{"formula": "methylated a-SiO₂ (SiOCH model) with 2.8 Si-CH₃ and 1.4 OH per nm²", "case": "reaction O-H* + WF6 → O-WF5* + HF, 1.45 nm² slab cell, gas phase at 10 Pa", "xc": "transition-state theory on rev-vdW-DF2//r²SCAN+rVV10", "remark": "this method missed its lab check on sticking probabilities; one patch of a glass that a learned potential made; the slab may have a lower form", "Arrhenius activation energy of the reaction from the adsorbed state at 250 °C [eV]": 0.83, "log10 of the rate constant from the adsorbed state in s⁻¹ at 250 °C": 3.2, "base-10 logarithm of the reverse rate coefficient in s⁻¹ at 250 °C": 3.9, "decadic logarithm of the reaction probability per incident molecule at 250 °C": -9.8}
{"formula": "a-Si₃N₄ surface bearing 4.3 NH₂ groups and 4.3 NH groups per nm²", "case": "reaction Ru(tmm)(CO)3 → Ru(tmm)(CO)2* + CO (Ru(tmm)(CO)3 = tricarbonyl(trimethylenemethane)ruthenium) at a full inhibitor layer of butanal (bound by butanal → C4H8O*; 0.9 per nm²), 1.16 nm² slab cell, gas phase at 10 Pa", "xc": "transition-state theory on HSE06-D3(BJ)//r²SCAN+rVV10", "remark": "not checked against measurements; an unconfirmed saddle; its edge-sharing tetrahedra may be unusually reactive; one patch of a glass that a learned potential made; the slab has a lower form; with estimated vibrations", "Arrhenius activation energy of the reaction from the adsorbed state at 250 °C [eV]": 1.72, "log10 of the rate constant from the adsorbed state in s⁻¹ at 250 °C": -3.0, "base-10 logarithm of the reverse rate coefficient in s⁻¹ at 250 °C": 2.2, "decadic logarithm of the reaction probability per incident molecule at 250 °C": -13.8}
{"formula": "native copper oxide modeled as Cu₂O(100) with 5.6 bridging OH nm⁻²", "case": "reaction Ru(EtCp)2 → C14H17Ru* + H* (by C-H scission, and then H2O leaves to the gas; Ru(EtCp)2 = bis(ethylcyclopentadienyl)ruthenium) at a full inhibitor layer of (dimethylamino)trimethylsilane (bound by SiMe3(NMe2) + H* → SiC3H9* + C2H7N; 2.8 per nm²), less one molecule per cell,, 1.43 nm² slab cell, gas phase at 10 Pa", "xc": "transition-state theory on HSE06-D3(BJ)//r²SCAN+rVV10", "remark": "not checked against measurements; from a constrained structure, not a true saddle; the highest top is that of the by-product's leaving; the true top may be higher; with estimated vibrations", "Arrhenius activation energy of the reaction from the adsorbed state at 250 °C [eV]": 1.85, "log10 of the rate constant from the adsorbed state in s⁻¹ at 250 °C": -4.8, "decadic logarithm of the reaction probability per incident molecule at 250 °C": -14.8}
{"formula": "a-HfO₂ (6.7 OH/nm²)", "case": "reaction C4H4N* + H2O → pyrrole + OH* at a full inhibitor layer of pyrrole (bound by pyrrole + OH* → C4H4N* + H2O; 3.3 per nm²), 1.19 nm² slab cell, gas phase at 10 Pa", "xc": "transition-state theory on r²SCAN+rVV10", "remark": "this method missed its lab check on layers' densities and losses; a higher saddle may lie on the way; one patch of a glass that a learned potential made", "Arrhenius activation energy of the reaction from the adsorbed state at 250 °C [eV]": 0.61, "log10 of the forward prefactor in s⁻¹ at 250 °C, with the adsorbed state as the initial state": 12.1, "log10 of the rate constant from the adsorbed state in s⁻¹ at 250 °C": 6.1, "base-10 logarithm of the reverse rate coefficient in s⁻¹ at 250 °C": 4.7, "decadic logarithm of the reaction probability per incident molecule at 250 °C": -0.7}
{"formula": "bare Ru(0001) slab", "case": "reaction HfCl4 → HfCl3* + Cl* at a full inhibitor layer of methanethiol (bound by MeSH → CH3S* + ½ H2; 6.3 per nm²), 1.57 nm² slab cell, gas phase at 10 Pa", "xc": "transition-state theory on r²SCAN+rVV10", "remark": "not checked against measurements; an unconfirmed saddle; with estimated vibrations", "Arrhenius activation energy of the reaction from the adsorbed state at 250 °C [eV]": 0.70, "log10 of the forward prefactor in s⁻¹ at 250 °C, with the adsorbed state as the initial state": 13.1, "log10 of the rate constant from the adsorbed state in s⁻¹ at 250 °C": 6.4, "base-10 logarithm of the reverse rate coefficient in s⁻¹ at 250 °C": 9.7, "base-10 logarithm of the per-site forward rate in s⁻¹ at 250 °C, assuming no reverse reaction": 3.8}
{"formula": "bare Cu(111) slab", "case": "reaction [C2H3O2]* + Ru(dmbd)(CO)3 → [C2H3O2]Ru(dmbd)(CO)2* + CO (Ru(dmbd)(CO)3 = tricarbonyl(2,3-dimethylbutadiene)ruthenium) at a full inhibitor layer of acetic acid (bound by AcOH → C2H3O2* + ½ H2; 6.7 per nm²), less one molecule per cell,, 1.48 nm² slab cell, gas phase at 10 Pa", "xc": "transition-state theory on r²SCAN+rVV10", "remark": "not checked against measurements; an unconfirmed saddle; with estimated vibrations", "Arrhenius activation energy of the reaction from the adsorbed state at 250 °C [eV]": 2.11, "log10 of the forward prefactor in s⁻¹ at 250 °C, with the adsorbed state as the initial state": 11.1, "log10 of the rate constant from the adsorbed state in s⁻¹ at 250 °C": -9.3, "base-10 logarithm of the reverse rate coefficient in s⁻¹ at 250 °C": 7.0, "decadic logarithm of the reaction probability per incident molecule at 250 °C": -22.8}
{"formula": "a-Al₂O₃ (7.2 OH/nm²)", "case": "reaction [C2H3O2]* + HfCl4 → Cl* + [C2H3O2]HfCl3* at a full inhibitor layer of acetic acid (bound by AcOH + OH* → C2H3O2* + H2O; 5.4 per nm²), 1.11 nm² slab cell, gas phase at 10 Pa", "xc": "transition-state theory on HSE06-D3(BJ)//r²SCAN+rVV10", "remark": "not checked against measurements; one patch of a glass that a learned potential made; the reference layer relaxed to a lower form; the slab has a lower form; with estimated vibrations", "Arrhenius activation energy of the reaction from the adsorbed state at 250 °C [eV]": 2.19, "log10 of the rate constant from the adsorbed state in s⁻¹ at 250 °C": -8.0, "base-10 logarithm of the reverse rate coefficient in s⁻¹ at 250 °C": 12.6, "base-10 logarithm of the per-site forward rate in s⁻¹ at 250 °C, assuming no reverse reaction": -8.0}
{"formula": "bare W(110) slab", "case": "reaction ZrCp(NMe2)3 → C11H22N3Zr* + H* (by C-H scission; ZrCp(NMe2)3 = (cyclopentadienyl)tris(dimethylamido)zirconium), 1.13 nm² slab cell, gas phase at 10 Pa", "xc": "transition-state theory on rev-vdW-DF2//r²SCAN+rVV10", "remark": "this method missed its lab check on sticking probabilities; crowded by its periodic images; the adsorbed molecule has a nearly broken bond", "Arrhenius activation energy of the reaction from the adsorbed state at 250 °C [eV]": 0.70, "log10 of the rate constant from the adsorbed state in s⁻¹ at 250 °C": 4.1}